Relaxed structures from a DFT study of randomly placed Ir atoms on Cu sites in CuAl2 (I4/mcm); 2.9 per 100 lattice sites, or 9% of the Cu sites

They can include metastable forms, forms that only their symmetry keeps from distorting, and reference structures, such as a clean host or a free molecule. Many lattices were held, and may come from another functional. Learned potentials proposed many of the starting structures, and made any amorphous part.

A periodic cell (140 Al, 64 Cu and 6 Ir atoms), relaxed in PBEsol with the lattice free:
210
Lattice="-12.0216 -5.9917 4.7839 -6.0362 11.995 -4.8321 -3.0499 -9.0276 -12.1188" pbc="T T T"
Cu -9.076 2.953 -15.691
Al -8.114 -0.971 -14.573
Al -10.051 0.925 -14.503
Cu -9.072 -3.051 -13.355
Cu -12.095 -0.034 -13.334
Cu -9.066 2.992 -13.293
Al -14.13 -5.068 -12.194
Al -17.141 -3.956 -12.223
Al -11.12 -3.963 -12.177
Al -7.016 -2.085 -12.169
Al -16.052 -0.99 -12.154
Al -8.105 -5.054 -12.068
Al -5.089 -3.98 -12.058
Al -19.058 -2.063 -12.104
Al -13.043 -2.08 -12.14
Al -10.046 -0.993 -12.134
Al -14.16 0.916 -12.11
Al -8.124 0.912 -12.142
Al -11.108 2.017 -12.095
Al -10.019 5.026 -12.075
Al -3.988 -6.964 -12.019
Cu -18.085 -6.016 -11.086
Cu -9.085 -9.01 -11.015
Cu -12.054 -6.035 -11.047
Cu -15.086 -3.045 -10.956
Cu -6.061 -6.034 -10.855
Cu -9.055 -2.998 -10.919
Cu -12.09 -0.02 -10.925
Cu -6.059 -0.026 -10.908
Cu -9.043 2.953 -10.885
Al -17.135 -8.049 -9.782
Al -16.041 -5.078 -9.781
Al -19.024 -3.96 -9.758
Al -13.005 -3.972 -9.761
Al -10.009 -11.056 -9.729
Al -13.055 -9.998 -9.739
Al -7.015 -9.969 -9.727
Al -11.107 -8.08 -9.705
Al -14.09 -6.968 -9.75
Al -8.109 -6.984 -9.682
Al -10.024 -5.056 -9.74
Al -3.994 -5.052 -9.675
Al -7.025 -3.983 -9.682
Al -11.104 -2.053 -9.721
Al -5.1 -2.084 -9.654
Al -17.116 -2.044 -9.74
Al -20.147 -0.958 -9.719
Al -14.119 -0.981 -9.741
Al -8.112 -0.963 -9.661
Al -16.041 0.922 -9.688
Al -10.033 0.935 -9.702
Al -13.018 2.03 -9.68
Al -11.099 3.946 -9.696
Al -8.115 5.033 -9.695
Al -5.076 -8.067 -9.641
Al -7.004 2.028 -9.646
Ir -18.096 -6.015 -8.582
Cu -12.087 -12.049 -8.523
Cu -15.096 -9.047 -8.543
Ir -9.042 -9.04 -8.497
Ir -12.059 -6.012 -8.534
Cu -6.031 -6.021 -8.46
Cu -15.064 -3.001 -8.548
Cu -9.062 -3.015 -8.495
Cu -18.093 -0.002 -8.518
Cu -12.079 -0.009 -8.505
Ir -6.053 -0.03 -8.452
Cu -15.067 2.976 -8.466
Cu -9.07 2.99 -8.48
Cu -6.06 5.983 -8.483
Al -16.036 -6.964 -7.374
Al -17.124 -3.972 -7.378
Al -14.105 -11.046 -7.31
Al -11.101 -9.966 -7.297
Al -13.019 -8.057 -7.327
Al -7.008 -8.09 -7.265
Al -10.01 -6.975 -7.32
Al -14.095 -5.069 -7.331
Al -8.092 -5.057 -7.266
Al -2.085 -5.066 -7.254
Al -11.118 -3.975 -7.309
Al -5.071 -3.98 -7.251
Al -13.025 -2.062 -7.322
Al -6.991 -2.07 -7.252
Al -19.042 -2.048 -7.304
Al -16.031 -0.97 -7.328
Al -10.027 -0.971 -7.294
Al -14.119 0.933 -7.268
Al -17.123 2.041 -7.274
Al -11.109 2.033 -7.281
Al -5.114 2.025 -7.278
Al -13.012 3.939 -7.26
Al -7.017 3.952 -7.272
Al -10.005 5.035 -7.279
Al -8.094 6.933 -7.254
Al -3.997 -0.957 -7.243
Al -8.094 0.918 -7.244
Al -6.98 9.947 -7.235
Cu -12.049 -12 -6.103
Cu -15.073 -8.977 -6.115
Cu -6.046 -6.025 -6.06
Cu -15.087 -3.047 -6.138
Cu -9.052 -3.004 -6.084
Cu -18.078 -0.012 -6.11
Cu -12.058 -0.022 -6.093
Cu -15.078 3.001 -6.072
Cu -9.048 2.979 -6.079
Cu -12.05 6 -6.082
Cu -6.032 5.972 -6.064
Cu -9.058 -9.004 -5.984
Cu -12.04 -6.028 -6.019
Cu -3.027 -2.995 -6.048
Cu -9.029 8.998 -6.048
Cu -6.026 -0.007 -5.945
Al -13.022 -9.959 -4.906
Al -14.103 -6.976 -4.878
Al -16.016 -5.071 -4.884
Al -3.981 -5.063 -4.862
Al -9.984 -5.044 -4.881
Al -6.992 -3.955 -4.88
Al -13.017 -3.95 -4.924
Al -17.115 -2.055 -4.93
Al -11.093 -2.061 -4.879
Al -14.106 -0.963 -4.926
Al -16.023 0.938 -4.894
Al -10.003 0.94 -4.891
Al -19.038 2.03 -4.9
Al -13.007 2.039 -4.89
Al -11.101 3.948 -4.882
Al -5.068 3.934 -4.852
Al -14.103 5.047 -4.877
Al -8.092 5.042 -4.87
Al -9.995 6.947 -4.866
Al -11.096 -8.069 -4.827
Al -8.076 -6.961 -4.827
Al -5.065 -2.076 -4.809
Al -8.101 -0.976 -4.821
Al -2.065 -0.961 -4.819
Al -3.975 0.968 -4.805
Al -7.013 2.048 -4.825
Al -7.004 8.024 -4.849
Cu -15.049 -9.022 -3.683
Cu -12.026 -5.998 -3.681
Cu -15.058 -2.986 -3.728
Cu -9.04 -3.013 -3.655
Cu -12.046 -0.003 -3.684
Cu -15.052 2.981 -3.685
Cu -9.066 2.992 -3.673
Cu -12.047 6.001 -3.678
Cu -6.025 -6.005 -3.649
Cu -3.017 -3.037 -3.631
Cu -6.052 -0.019 -3.613
Ir -3.034 3.022 -3.617
Cu -6.036 6.011 -3.647
Cu -9.05 8.988 -3.62
Al -13.014 -8.058 -2.487
Al -9.979 -6.962 -2.452
Al -14.087 -5.037 -2.534
Al -11.083 -3.935 -2.469
Al -13.011 -2.045 -2.515
Al -16.026 -0.953 -2.518
Al -14.096 0.941 -2.49
Al -8.098 0.941 -2.454
Al -17.111 2.029 -2.497
Al -11.106 2.033 -2.47
Al -13.006 3.958 -2.489
Al -7.008 3.956 -2.473
Al -16.021 5.064 -2.478
Al -9.989 5.053 -2.48
Al -14.074 6.96 -2.451
Al -8.077 -5.052 -2.448
Al -5.054 -3.954 -2.437
Al -6.991 -2.068 -2.433
Al -10 -0.967 -2.446
Al -3.971 -0.975 -2.427
Al -2.059 0.96 -2.426
Al -5.064 2.066 -2.411
Al -3.961 5.051 -2.418
Al -8.072 6.948 -2.427
Al -11.092 8.035 -2.445
Cu -15.056 -3.025 -1.364
Cu -12.062 -5.985 -1.344
Cu -12.065 -0.029 -1.266
Cu -15.068 3.012 -1.307
Cu -9.044 2.996 -1.281
Cu -12.032 5.993 -1.261
Cu -9.038 -3.02 -1.23
Cu -6.01 0.002 -1.247
Cu -2.993 2.982 -1.098
Al -14.1 -0.954 -0.057
Al -16.015 0.947 -0.115
Al -9.994 0.946 -0.086
Al -12.987 2.041 -0.116
Al -6.965 2.06 -0.102
Al -17.113 3.95 -0.057
Al -11.097 -8.046 -0.048
Al -9.998 -5.051 -0.035
Al -12.996 -3.935 -0.024
Al -6.967 -3.938 -0.037
Al -5.046 -2.054 -0.041
Al -11.079 -2.047 -0.035
Al -8.08 -0.955 -0.049
Al -2.057 -0.969 0.043
Al -3.954 0.941 0.005
Ir -12.033 -6.005 1.166
Cu -8.996 -2.984 1.188
Cu -12.017 0.047 1.159
Al -11.084 -3.954 2.383
Al -13.003 -2.029 2.37
Cu -12.038 -5.97 3.684

A periodic cell (140 Al, 64 Cu and 6 Ir atoms), relaxed in PBEsol with the lattice free:
210
Lattice="-3.0059 -3.0796 -12.1557 -3.009 -15.076 2.3525 -14.9553 3.0098 2.4299" pbc="T T T"
Cu -5.97 -6.12 -10.963
Cu -8.985 -3.1 -10.928
Cu -3.002 -3.084 -10.939
Al -6.956 -16.101 -9.816
Al -8.067 -13.094 -9.799
Al -9.935 -11.143 -9.826
Al -6.965 -10.072 -9.787
Al -5.054 -8.157 -9.763
Al -11.049 -8.146 -9.757
Al -8.016 -7.063 -9.764
Al -9.943 -5.152 -9.732
Al -3.961 -5.092 -9.736
Al -12.924 -4.053 -9.745
Al -6.949 -4.061 -9.74
Al -11.036 -2.123 -9.667
Al -5.063 -2.106 -9.717
Al -14.041 -1.038 -9.665
Cu -11.987 -12.111 -8.652
Cu -17.982 -6.097 -8.656
Ir -8.991 -15.149 -8.599
Cu -6.016 -12.108 -8.557
Cu -14.986 -9.065 -8.579
Cu -8.997 -9.078 -8.568
Cu -15.003 -15.128 -8.486
Cu -6.002 -6.072 -8.539
Cu -14.967 -3.108 -8.506
Cu -8.977 -3.07 -8.52
Cu -3.012 -3.034 -8.51
Cu -11.98 -6.081 -8.438
Al -11.023 -16.098 -7.378
Al -12.94 -14.192 -7.383
Al -6.967 -14.181 -7.359
Al -9.905 -13.083 -7.433
Al -14.041 -11.142 -7.45
Al -11.026 -10.047 -7.436
Al -15.93 -7.032 -7.36
Al -18.943 -14.179 -7.323
Al -15.922 -13.068 -7.273
Al -20.016 -11.161 -7.314
Al -8.04 -11.122 -7.345
Al -17.037 -10.063 -7.338
Al -5.051 -10.035 -7.34
Al -18.917 -8.129 -7.333
Al -12.944 -8.132 -7.317
Al -6.956 -8.131 -7.333
Al -3.936 -7.05 -7.332
Al -9.91 -7.035 -7.309
Al -14.016 -5.112 -7.265
Al -8.022 -5.113 -7.316
Al -17.036 -4.031 -7.328
Al -11.022 -4.021 -7.283
Al -5.047 -4.028 -7.32
Al -12.935 -2.101 -7.263
Al -6.944 -2.102 -7.257
Al -15.921 -1.022 -7.304
Al -9.932 -1.03 -7.286
Cu -11.975 -12.122 -6.318
Cu -6.001 -12.107 -6.151
Cu -14.969 -9.123 -6.16
Cu -14.983 -15.133 -6.102
Cu -9.017 -15.112 -6.059
Cu -17.978 -12.13 -6.106
Cu -9.008 -9.098 -6.131
Ir -17.961 -6.079 -6.129
Cu -11.96 -6.072 -6.076
Cu -5.968 -6.094 -6.114
Cu -8.984 -3.075 -6.096
Cu -14.971 -3.047 -6.086
Cu -3.015 -3.049 -6.082
Cu -11.969 -0.041 -6.048
Al -14.035 -13.052 -4.952
Al -9.949 -11.151 -4.968
Al -12.916 -10.054 -5.006
Al -6.956 -16.073 -4.91
Al -17.035 -14.17 -4.884
Al -11.071 -14.14 -4.942
Al -5.06 -14.142 -4.93
Al -20.013 -13.08 -4.917
Al -8.029 -13.067 -4.913
Al -15.96 -11.136 -4.935
Al -3.978 -11.137 -4.886
Al -18.931 -10.078 -4.91
Al -6.954 -10.053 -4.939
Al -17.045 -8.132 -4.935
Al -11.021 -8.11 -4.888
Al -5.062 -8.128 -4.859
Al -14.006 -7.045 -4.917
Al -8.025 -7.045 -4.914
Al -15.928 -5.133 -4.893
Al -9.919 -5.122 -4.88
Al -3.946 -5.097 -4.885
Al -12.933 -4.018 -4.869
Al -6.929 -4.022 -4.915
Al -17.019 -2.08 -4.878
Al -11.036 -2.101 -4.881
Al -14.029 -1.001 -4.864
Al -8.049 -1.006 -4.867
Al -15.918 0.923 -4.854
Al -5.046 -2.078 -4.836
Ir -12.006 -12.074 -3.823
Cu -14.987 -9.078 -3.786
Cu -9.006 -15.111 -3.687
Cu -17.974 -12.095 -3.686
Cu -6.009 -12.091 -3.727
Cu -8.983 -9.083 -3.707
Cu -3.007 -9.068 -3.66
Cu -11.987 -6.07 -3.672
Cu -5.986 -6.054 -3.687
Cu -14.986 -3.065 -3.677
Cu -8.982 -3.06 -3.693
Cu -2.993 -3.031 -3.663
Cu -17.955 -6.088 -3.594
Cu -11.981 -0.046 -3.649
Al -5.057 -16.07 -2.519
Al -12.917 -14.105 -2.492
Al -6.959 -14.141 -2.505
Al -15.939 -13.065 -2.494
Al -3.961 -13.053 -2.529
Al -9.979 -13.024 -2.494
Al -14 -11.141 -2.451
Al -8.037 -11.134 -2.519
Al -11.054 -10.077 -2.489
Al -16.997 -10.038 -2.481
Al -5.046 -10.032 -2.494
Al -12.925 -8.118 -2.463
Al -6.941 -8.101 -2.482
Al -9.94 -7.036 -2.486
Al -3.954 -7.017 -2.454
Al -14.014 -5.081 -2.462
Al -8.031 -5.106 -2.498
Al -2.063 -5.078 -2.484
Al -11.036 -4.001 -2.494
Al -5.053 -3.99 -2.461
Al -6.936 -2.047 -2.462
Al -15.904 -0.98 -2.468
Al -9.94 -1.001 -2.478
Al -15.891 -7.035 -2.45
Al -17.003 -4.015 -2.441
Al -12.934 -2.071 -2.445
Al -0.956 -2.063 -2.432
Al -3.955 -0.98 -2.432
Al -14.003 0.932 -2.417
Cu -9.005 -15.096 -1.283
Cu -17.982 -12.111 -1.278
Cu -5.989 -12.086 -1.328
Cu -8.983 -9.077 -1.301
Cu -2.992 -9.065 -1.251
Cu -11.948 -6.022 -1.26
Cu -6.001 -6.035 -1.26
Cu -14.97 -3.021 -1.256
Cu -8.973 -3.038 -1.332
Ir -14.965 -9.081 -1.248
Cu -3.01 -3.032 -1.239
Cu -11.94 -0.031 -1.215
Cu -5.987 0.005 -1.192
Ir -11.971 -12.114 -1.145
Al -5.057 -14.145 -0.111
Al -8.024 -13.066 -0.106
Al -3.944 -11.095 -0.098
Al -6.931 -10.015 -0.129
Al -11.012 -8.089 -0.067
Al -14.03 -7.025 -0.051
Al -8.028 -7.023 -0.074
Al -2.072 -7.013 -0.071
Al -12.922 -3.988 -0.068
Al -0.958 -3.973 -0.077
Al -14.01 -0.965 -0.053
Al -11.051 -14.147 0.009
Al -14.02 -13.063 -0.011
Al -15.916 -11.125 -0.044
Al -9.941 -11.138 -0.017
Al -12.924 -10.038 -0.017
Al -17.004 -8.13 -0.014
Al -5.036 -8.087 -0.036
Al -15.914 -5.081 -0.04
Al -9.906 -5.077 -0.037
Al -3.954 -5.07 -0.028
Al -6.932 -3.969 -0.038
Al -11.022 -2.075 -0.004
Al -5.016 -2.049 -0.005
Al -8.036 -0.979 -0.01
Al -2.04 -0.988 -0.014
Al -9.937 0.947 0.101
Cu -5.986 -12.075 1.035
Cu -17.964 -12.075 1.136
Cu -8.974 -9.089 1.116
Cu -11.997 -6.057 1.148
Cu -14.974 -3.026 1.14
Cu -3.006 -9.057 1.191
Cu -5.983 -6.033 1.162
Ir -8.978 -3.027 1.192
Cu -11.996 0.008 1.221
Cu -12.007 -12.067 1.336
Cu -14.962 -9.08 1.282
Al -15.944 -13.058 2.346
Al -8.029 -11.135 2.316
Al -9.936 -6.997 2.316
Al -14.015 -5.079 2.34
Al -6.924 -14.125 2.353
Al -9.945 -13.044 2.447
Al -17.03 -10.035 2.418
Al -11.036 -9.993 2.386
Al -12.933 -8.065 2.419
Al -15.926 -7.001 2.436
Al -11.024 -3.965 2.381
Al -12.933 -2.036 2.37
Al -14.007 0.963 2.443
Al -14.055 -11.123 2.501
Cu -17.98 -12.072 3.569
Cu -14.971 -9.046 3.649

A periodic cell (140 Al, 64 Cu and 6 Ir atoms), relaxed in PBEsol with the lattice free:
210
Lattice="12.0539 -6.0277 -0.0064 -2.9863 -8.9744 12.1008 -2.9893 -9.0062 -12.1254" pbc="T T T"
Cu 9.03 -15.027 -10.936
Al 2.09 -11.061 -9.763
Al -0.951 -9.947 -9.763
Al 7.006 -14.086 -9.671
Al 3.994 -12.987 -9.66
Cu 0.044 -11.999 -8.603
Cu 3.039 -15.015 -8.487
Cu 6.047 -12.027 -8.454
Cu -2.986 -9.015 -8.512
Cu 3.024 -9.042 -8.493
Al -0.94 -8.067 -7.376
Al 7.007 -15.971 -7.308
Al 5.087 -14.062 -7.252
Al -0.881 -14.047 -7.301
Al 2.091 -12.951 -7.292
Al 8.098 -12.993 -7.279
Al -2 -11.075 -7.309
Al 0.986 -9.979 -7.274
Al 6.994 -9.962 -7.258
Al 4.015 -11.042 -7.247
Cu 0.022 -5.994 -6.257
Cu 6.057 -18.028 -6.079
Cu 3.051 -15.028 -6.072
Ir 0.04 -12.027 -6.074
Cu 6.058 -12.011 -6.055
Cu -2.982 -8.997 -6.111
Cu 3.033 -8.99 -6.065
Al -2.032 -6.935 -4.958
Al 2.079 -17.051 -4.858
Al 8.081 -17.059 -4.903
Al 5.099 -15.974 -4.864
Al 7.018 -14.058 -4.891
Al 4.001 -12.964 -4.851
Al 2.076 -11.06 -4.85
Al -0.92 -9.988 -4.9
Al 0.976 -8.041 -4.913
Al 4.005 -6.975 -4.858
Al -0.943 -3.956 -4.905
Al 7.04 -20.064 -4.841
Al -0.916 -15.962 -4.845
Al 1.001 -14.043 -4.847
Al -2.02 -12.932 -4.845
Al 8.078 -11.057 -4.838
Al 5.079 -9.968 -4.841
Al 7.002 -8.067 -4.844
Cu -2.971 -8.998 -3.75
Ir -0.004 -6.017 -3.776
Cu 6.05 -18 -3.652
Cu 3.048 -15 -3.654
Ir -2.954 -14.984 -3.648
Cu 6.046 -12.029 -3.634
Cu 3.028 -9.014 -3.643
Cu 9.051 -9.022 -3.636
Cu 0.037 -11.987 -3.545
Al 2.111 -18.966 -2.459
Al 1.016 -15.972 -2.455
Al 7.024 -15.95 -2.452
Al 0.932 -3.989 -2.461
Al 5.09 -20.059 -2.446
Al -2.02 -17.042 -2.439
Al 4.028 -17.032 -2.447
Al -5.014 -15.911 -2.444
Al -0.925 -14.072 -2.394
Al 5.086 -14.057 -2.431
Al -3.926 -12.953 -2.439
Al 2.09 -12.967 -2.398
Al 8.101 -12.975 -2.444
Al 10.055 -11.082 -2.442
Al -2.021 -11.003 -2.403
Al 4.002 -11.037 -2.431
Al 1.002 -9.955 -2.4
Al 7.006 -9.973 -2.433
Al 5.075 -8.058 -2.44
Al 11.095 -8.057 -2.435
Al -0.932 -8.007 -2.417
Al 8.083 -6.985 -2.434
Al 2.018 -6.94 -2.449
Al 3.992 -5.076 -2.444
Ir 3.048 -21.001 -1.228
Cu 0.033 -17.987 -1.248
Cu 6.076 -18.013 -1.242
Cu 3.037 -15.006 -1.225
Ir 9.067 -15.008 -1.23
Cu 0.036 -12.022 -1.192
Cu 6.033 -12.001 -1.221
Cu 3.039 -8.999 -1.222
Cu 9.054 -9.024 -1.225
Cu 6.036 -6.031 -1.224
Cu 3.001 -3.02 -1.242
Cu -2.97 -15.003 -1.133
Ir 0.024 -5.98 -1.098
Al -1.994 -18.952 -0.06
Al 5.101 -21.949 -0.031
Al 1.005 -20.06 -0.017
Al 7.023 -20.037 -0.003
Al 4 -18.958 -0.026
Al -3.941 -17.053 0.007
Al 2.093 -17.042 -0.021
Al 8.112 -17.041 -0.02
Al -0.9 -15.955 -0.005
Al 5.083 -15.97 -0.025
Al 7.024 -14.072 -0.006
Al 1.011 -14.034 0.006
Al 3.994 -12.959 -0.014
Al -2.014 -12.938 0.026
Al 2.083 -11.037 0.006
Al 8.077 -11.048 -0.004
Al 5.086 -9.961 -0.012
Al -0.95 -9.936 0.013
Al 7.007 -8.052 -0.011
Al 0.99 -8.038 0.031
Al -2.04 -6.951 0.026
Al 4.015 -6.977 -0.006
Al 10.004 -6.994 -0.021
Al 2.073 -5.068 0.026
Al 8.102 -5.068 0.005
Al -0.944 -3.952 0.047
Al 5.047 -3.983 -0.041
Al 0.963 -2.031 -0.027
Cu 0.058 -18.007 1.17
Cu 6.055 -17.996 1.176
Cu -2.972 -14.991 1.193
Cu 3.049 -15.002 1.199
Cu 0.031 -11.976 1.209
Cu 6.053 -12.023 1.189
Cu 3.041 -8.992 1.199
Cu 9.048 -9.029 1.194
Cu 6.051 -5.997 1.205
Cu 3.003 -3.008 1.163
Cu 3.065 -20.996 1.293
Cu -2.982 -8.99 1.312
Cu 0.003 -6.018 1.372
Al 5.111 -20.022 2.44
Al 2.09 -18.938 2.437
Al -1.989 -17.053 2.374
Al 4.021 -17.043 2.398
Al 1.001 -15.97 2.396
Al 7 -15.959 2.44
Al -5.053 -15.933 2.363
Al -0.896 -14.039 2.385
Al 5.087 -14.047 2.399
Al 8.089 -12.971 2.443
Al -3.95 -12.917 2.374
Al 2.097 -12.947 2.406
Al 4.004 -11.038 2.403
Al 1.01 -9.954 2.411
Al 6.987 -9.958 2.396
Al 5.088 -8.053 2.413
Al 11.068 -8.056 2.402
Al 8.071 -6.979 2.404
Al 4 -5.048 2.373
Al 0.954 -3.924 2.426
Al -2.011 -11.046 2.458
Al 9.992 -11.048 2.462
Al -0.938 -8.059 2.516
Al 2.098 -6.961 2.473
Cu -2.972 -14.987 3.537
Cu 6.059 -17.99 3.616
Cu 3.039 -15.002 3.613
Cu 0.055 -11.992 3.62
Cu 6.039 -12.014 3.605
Cu 3.037 -9.011 3.629
Cu 9.034 -9.001 3.623
Cu 9.058 -15.018 3.665
Cu 0.021 -5.974 3.677
Al 7.01 -20.041 4.745
Al -0.891 -15.951 4.742
Al -2.011 -12.915 4.743
Al 2.084 -17.038 4.823
Al 5.094 -15.963 4.829
Al 7.006 -14.057 4.839
Al 1.005 -14.025 4.833
Al 3.995 -12.959 4.806
Al 2.084 -11.049 4.847
Al 8.083 -11.039 4.804
Al 5.074 -9.958 4.813
Al 1.004 -8.054 4.842
Al 6.999 -8.057 4.844
Al 3.999 -6.991 4.834
Al -0.975 -3.92 4.846
Al 8.097 -17.053 4.858
Al -0.938 -9.944 4.859
Al -2.063 -6.943 4.872
Cu 6.066 -18.015 6.043
Cu 3.052 -15.003 6.026
Cu 0.011 -11.997 6.037
Cu 6.046 -11.997 6.008
Cu 0.012 -6.005 5.983
Cu -2.984 -8.98 6.073
Cu 3.027 -9.006 6.056
Al -0.924 -14.057 7.192
Al 5.09 -14.053 7.211
Al 8.102 -12.962 7.223
Al 3.985 -11.049 7.22
Al 7.003 -9.943 7.222
Al 7.016 -15.965 7.263
Al 2.068 -12.961 7.252
Al -2.015 -11.01 7.266
Al 0.987 -9.964 7.255
Al -0.921 -8.035 7.287
Cu 6.045 -12.002 8.366
Cu 3.065 -14.984 8.456
Cu 9.043 -14.994 8.473
Cu 0.026 -12.006 8.455
Cu 3.052 -9.025 8.471
Al 6.999 -14.032 9.673
Al 4.002 -12.937 9.668
Al 2.06 -11.033 9.667
Al -0.949 -9.962 9.666
Cu -2.971 -8.966 10.88
